Simulation summary

| Crystal | Space group | Method | Result |
|---|---|---|---|
| lutetium yttrium oxide LuY15O24 | #5 | DFT (r2SCAN) | electron density of states mass 0.55 m_e; effective density of conduction states at 300 K 1e+19 per cm³; distance to the next conduction band 0.48 eV; hole mass 5.5 m_e; hole density of states mass 7.4 m_e; effective density of valence states at 300 K 5.1e+20 per cm³ |
| Na4CdZnSi4O12 | #5 | DFT (r2SCAN) | electron density of states mass 0.53 m_e; effective density of conduction states at 300 K 9.7e+18 per cm³; distance to the next conduction band 1.38 eV; hole mass 6.5 m_e; hole density of states mass 8.5 m_e; effective density of valence states at 300 K 6.2e+20 per cm³ |
| SrBi2S4 | Cmcm | r²SCAN+rVV10 | electron density of states mass 0.32 m_e; effective density of conduction states at 300 K 4.6e+18 per cm³; distance to the next conduction band 0.11 eV; hole mass 0.69 m_e; hole density of states mass 1.5 m_e; effective density of valence states at 300 K 4.8e+19 per cm³ |
| CaHg4F10 | I4/m | DFT (r2SCAN) | electron density of states mass 0.40 m_e; effective density of conduction states at 300 K 6.3e+18 per cm³; distance to the next conduction band 3.24 eV; hole mass 9.8 m_e; hole density of states mass 13 m_e; effective density of valence states at 300 K 1.2e+21 per cm³ |
| Rb5PTe | #123 | r²SCAN+rVV10 | electron density of states mass 0.22 m_e; effective density of conduction states at 300 K 2.6e+18 per cm³; distance to the next conduction band 0.77 eV; hole mass 1.0 m_e; hole density of states mass 1.0 m_e; effective density of valence states at 300 K 2.5e+19 per cm³ |
| lithium thallium molybdenum oxide LiTlMoO4 | #8 | DFT (r2SCAN) | electron density of states mass 1.6 m_e; effective density of conduction states at 300 K 5.2e+19 per cm³; distance to the next conduction band 0.15 eV; hole mass 2.1 m_e; hole density of states mass 4.8 m_e; effective density of valence states at 300 K 2.6e+20 per cm³ |
| KZn(CO3)F | #188 | DFT (r2SCAN) | electron density of states mass 0.59 m_e; effective density of conduction states at 300 K 1.1e+19 per cm³; distance to the next conduction band 1.09 eV; hole mass 2.8 m_e; hole density of states mass 6.8 m_e; effective density of valence states at 300 K 4.4e+20 per cm³ |
| thallium cadmium zinc fluoride Tl2CdZnF6 | #123 | DFT (r2SCAN) | electron density of states mass 0.57 m_e; effective density of conduction states at 300 K 1.1e+19 per cm³; distance to the next conduction band 1.24 eV; hole mass 0.94 m_e; hole density of states mass 2.2 m_e; effective density of valence states at 300 K 8e+19 per cm³ |
| Rb2ZrCl8 | C2/m | r²SCAN+rVV10 | electron density of states mass 9.5 m_e; effective density of conduction states at 300 K 7.4e+20 per cm³; distance to the next conduction band 0.72 eV; hole mass 4.1 m_e; hole density of states mass 3.9 m_e; effective density of valence states at 300 K 1.9e+20 per cm³ |
| NaAcTiO4 | P4/nmm | DFT (r2SCAN) | electron density of states mass 2.5 m_e; effective density of conduction states at 300 K 9.7e+19 per cm³; distance to the next conduction band 0.00 eV; hole mass 2.4 m_e; hole density of states mass 7.6 m_e; effective density of valence states at 300 K 5.3e+20 per cm³ |
| chromium vanadium oxide CrV2O4 | #88 | r²SCAN+U | electron density of states mass 4.7 m_e; effective density of conduction states at 300 K 2.5e+20 per cm³; distance to the next conduction band of its spin 0.00 eV; distance to the conduction bottom of the other spin 0.30 eV; hole mass 4.3 m_e; hole density of states mass 6.7 m_e |
| potassium indium arsenide KInAs | #12 | r²SCAN+rVV10 | electron density of states mass 0.58 m_e; effective density of conduction states at 300 K 1.1e+19 per cm³; distance to the next conduction band 0.69 eV; hole mass 0.79 m_e; hole density of states mass 1.4 m_e; effective density of valence states at 300 K 4.1e+19 per cm³ |
| barium silver copper fluoride BaAg4Cu3F12 | #204 | DFT (r2SCAN) | electron density of states mass 7.4 m_e; effective density of conduction states at 300 K 5.1e+20 per cm³; distance to the next conduction band of its spin 0.00 eV; distance to the conduction bottom of the other spin 0.72 eV; hole mass 2.6 m_e; hole density of states mass 4.2 m_e |
| Rb2MgSnSe4 | I-42m | r²SCAN+rVV10 | electron density of states mass 0.39 m_e; effective density of conduction states at 300 K 6.2e+18 per cm³; distance to the next conduction band 2.26 eV; hole mass 1.2 m_e; hole density of states mass 3.1 m_e; effective density of valence states at 300 K 1.4e+20 per cm³ |
| potassium silver beryllium fluoride KAg2Be2F7 | #155 | DFT (r2SCAN) | electron density of states mass 0.95 m_e; effective density of conduction states at 300 K 2.3e+19 per cm³; distance to the next conduction band 4.33 eV; hole mass 31 m_e; hole density of states mass 31 m_e; effective density of valence states at 300 K 4.4e+21 per cm³ |
| GaSbF6 | C2/m | DFT (r2SCAN) | electron density of states mass 0.79 m_e; effective density of conduction states at 300 K 1.7e+19 per cm³; distance to the next conduction band 1.48 eV; hole mass 1.7 m_e; hole density of states mass 5.4 m_e; effective density of valence states at 300 K 3.2e+20 per cm³ |